DFT results

orthorhombic CaO$_{2}$(0 1 0) surface (space group #33), t$_{film}$ = 5.4 Å
functional: r²SCAN
surface energy: 1.5 J/m2